Calculated properties

r2SCAN+rVV10//rev-vdW-DF2 run on W(CH3)(CH) on W(110) (remark: the same calculation in rev-vdW-DF2 missed its lab check) finished: formation energy (against W(s), CH4(g) and H2(g)) = 1.09 eV
DFT (PBEsol) run on hydroxylated α-Al2O3(0001), with 15.3 bridging OH per nm², band of the O-H stretch of hydrogen-bonded OH bonded to two Al (the higher in wavenumber of 2 such; one mode per cell) at the reacting site after the step O-SiMe3* + AlMe3 → O-AlMe2* + SiMe4 (earlier: SiMe3(NMe2) binds at O-H and loses NMe2 as HNMe2), 1.4 nm² cell (remark: not checked against measurements; the product may have lower forms; rough, from few k-points) finished: infrared intensity (per cell, summed over both in-plane directions) = 28 km/mol
HSE06 (partly with r2SCAN force constants) + T-matrix run on zinc-blende gallium arsenide, N(As), charge state q = 0 (remark: not checked against measurements) finished: lowest resonant phonon-scattering frequency (sharp or broad, from the scattering phase shifts) = 3.5 THz
B2GP-PLYP-D3(BJ)//ωB97X-D3(BJ) run on gaseous SeMe(tBu), name: (tert-butyl)(methyl)selenium (remark: not checked against measurements) finished: adiabatic ionization energy = 7.91 eV
DFT (r2SCAN) run on Be-doped AlSb (F-43m, 5.4×10²⁰ cm⁻³, 3.12% of Al sites substituted), neutral dopants in a periodic supercell, lattice constants fixed at the undoped r2SCAN+rVV10 values, without SOC (remark: the same calculation in HSE06 missed its lab check) finished: optical effective mass of the holes = 0.418 m_e, unscreened plasma energy = 1.33 eV
a mean-field microkinetic model on r2SCAN+rVV10//rev-vdW-DF2 (worse than guessing on published processes) run on ScSi thermal ALD (ScCl3 pulse, then SiCl4 pulse, then H2 pulse) on the Sc/Si-terminated (010) face of ScSi, axes c < a < b, doses: 10 Pa for 2 s then 100 Pa for 10 s then 100 Pa for 10 s, with 5 s purges (remark: this model missed its lab check; the model has no silicide that is richer in Si; some by-products' volatility is assumed; saturation is unsure, as dense layers rebuild the surface; no growth of ScSi; that may be false, as this functional puts deposition too far uphill) finished: net Sc growth per cycle (400 °C) = 0.00 atoms/nm², net Si growth per cycle (400 °C) = 0.00 atoms/nm²
RPBE run on N_1 on Rh(110) (remark: not checked against measurements) finished: adsorption energy from the free atom (negative if bound) = -5.045 eV
DD-PBE0 on HSE06 geometries run on diamond cubic silicon (Fd-3m), S(Si)-H(i) associate, spin-1/2 defect with charge 0 in a roughly C_3v configuration (remark: the cell is far too small for this state) finished: net spin on all the H atoms = 0.00 electrons, net spin on all the S atoms = 0.04 electrons, net spin on all the Si atoms = 0.95 electrons
HSE06+D3(BJ) run on near-interface O dangling-bond defect (O bonded to two Hf) with additional H in a-HfO2/monolayer WS2, a-HfO2 side of interface 2, d = 1.2 Å (remark: one site in one model; a lower structure may be missing; not checked against measurements) finished: binding energy (positive if bound) relative to a free H atom (charge 0 before and after) = 5.10 eV, binding energy (positive if bound) relative to a free H atom (Fermi level at mid-gap of monolayer WS2) = 3.89 eV, binding energy (positive if bound) relative to a free H atom (Fermi level at the CBM of monolayer WS2) = 2.86 eV
r2SCAN on HSE06 geometries run on monoclinic zirconia, Si(Zr)-Si(Zr) associate, charge -1, spin 1/2, about C1 symmetry, nucleus: Zr with 7 O at 2.08 to 2.46 Å, with the most spin (remark: not checked against measurements; this charge is never the stable one) finished: quadrupole coupling eQVzz/h of ⁹¹Zr = -30.3 MHz
hybrid DFT (HSE06) run on Ga-site vacancy close to the Al2O3/In0.5Ga0.5As(001) interface (As-terminated substrate), d = 5.4 Å from interface 2 into In0.5Ga0.5As, bottom As-terminated (001) face of In0.5Ga0.5As facing Al2O3, 4-fold As coordination (remark: one site in one model; shallow levels aren't counted; the defect moves or rebonds away from this site; includes a wider rearrangement of the stack) finished: stable charge with the Fermi level at the VBM of In0.5Ga0.5As = 1 e, stable charge with the Fermi level at the CBM of In0.5Ga0.5As = -1 e
DFT (r2SCAN) run on rock-salt magnesium oxide, Sc(Mg)-Ti(Mg) associate, lowest-energy configuration for each charge state (remark: the pair may not be bound; the supercell may bias an open shell's anisotropy; not checked against measurements) finished: slope of the formation energy with tensile biaxial strain in the (001) plane (charge +2, Fermi level at the valence band top, minimum over orientations) = -137 meV/%, slope of the formation energy with tensile biaxial strain in the (001) plane (charge +2, Fermi level at the valence band top, maximum over orientations) = -109 meV/%, slope of the formation energy with tensile strain under uniaxial stress along [110] (charge +2, Fermi level at the valence band top, minimum over orientations) = -71 meV/%, slope of the formation energy with tensile strain under uniaxial stress along [110] (charge +2, Fermi level at the valence band top, maximum over orientations) = -52 meV/%